PBE gives CoNiSi4 (I41/amd) (+1.6% uniaxial strain along [110]) a mean transverse strain of -0.415 %.
PBE gives tetragonal Eu1 Ge2 Ni2 (I4/mmm, no. 139) (-1% uniaxial strain along [110]) a mean transverse strain of 0.346 %.
PBEsol gives InAlO3 (R32) (+0.75% uniaxial strain along [1-100]) a mean transverse strain of -0.240 %.
PBEsol gives tetragonal Ga1 Li1 P2 Sr1 (I4̄m2, no. 119) (-1% uniaxial strain along [110]) a mean transverse strain of 0.292 %.
PBEsol predicts that Ag6TeSe5 (P3m1) (+1.5% uniaxial strain along [0001]) has a mean transverse strain of -0.474 %.
PBEsol predicts that corundum-type Ga₂O₃ (-1% uniaxial strain along [0001]) has a mean transverse strain of 0.243 %.
PBEsol gives CuGaO2 (R3m) (+0.5% uniaxial strain along [1-100]) a mean transverse strain of -0.219 %.
PBE gives tetragonal ordered InAs₀.₅P₀.₅ (P4̄m2, no. 115) (-2% uniaxial strain along [001]) a mean transverse strain of 0.725 %.
PBE+D3(BJ) predicts that trigonal Se3 Ta1 Te1 W1 (P3m1, no. 156) (-0.8% uniaxial strain along [11-20]) has a mean transverse strain of 0.181 %.
PBEsol predicts that LiNbO3-type LiTaO₃ (+1.6% uniaxial strain along [0001]) has a mean transverse strain of -0.458 %.
PBEsol predicts that trigonal ordered Cd₀.₅Zn₀.₅S (P3m1, no. 156) (-1% uniaxial strain along [0001]) has a mean transverse strain of 0.322 %.
PBE+D3(BJ) predicts that trigonal ordered WS₁.₅Te₀.₅ (P3m1, no. 156) (-2.4% uniaxial strain along [1-100]) has a mean transverse strain of 0.403 %.
PBEsol gives tetragonal Ta (P4₂/mnm, no. 136) (-1% uniaxial strain along [001]) a mean transverse strain of 0.358 %.
PBE+D3(BJ) gives trigonal Pt2 Se6 Sn1 (P3̄m1, no. 164) (+2% uniaxial strain along [0001]) a mean transverse strain of -0.298 %.
PBE gives tetragonal Al1 In2 N5 Sc2 (I4mm, no. 107) (+2.4% uniaxial strain along [001]) a mean transverse strain of -0.632 %.
PBE gives K2PdC2 (P-3m1) (+2.4% uniaxial strain along [0001]) a mean transverse strain of -0.488 %.
PBEsol predicts that trigonal Cr1 Mo1 N5 W3 (P3m1, no. 156) (+1% uniaxial strain along [0001]) has a mean transverse strain of -0.258 %.
PBE gives wurtzite CuCl (P63mc) (-1.6% uniaxial strain along [1-100]) a mean transverse strain of 0.600 %.
PBEsol predicts that trigonal C1 Nb1 Ta1 (P3m1, no. 156) (+2% uniaxial strain along [1-100]) has a mean transverse strain of -0.524 %.
PBE+D3(BJ) gives monoclinic B7 N8 Sb1 (Cm, no. 8) (-1.5% uniaxial strain along [010]) (remark: doubtful: the k-mesh, or the interpolation on it, may be too coarse) a mean transverse strain of 0.030 %.
PBEsol predicts that PbSn2Se3 (P-3m1) (-3% uniaxial strain along [0001]) has a mean transverse strain of 1.091 %.
r2SCAN predicts that α-Sr₃P₂O₈ (-1% uniaxial strain along [11-20]) has a mean transverse strain of 0.280 %.
PBEsol predicts that rhombohedral Al2 Ga1 In4 P7 (R3m, no. 160) (-2% uniaxial strain along [0001]) has a mean transverse strain of 0.479 %.
r2SCAN predicts that hexagonal N6 Nb4 Ta1 V1 (P6̄, no. 174) (+2% uniaxial strain along [1-100]) has a mean transverse strain of -0.501 %.